First-principles data

r²SCAN+rVV10 run on one Sn atom on free-standing monolayer 1H-WSe2 with one W vacancy, where it lands from above finished: Bader charge of Sn = 0.87 e, Hirshfeld moment of Sn = 0.00 μB, net spin moment = 0 μB, shortest Sn-Se distance = 2.61 Å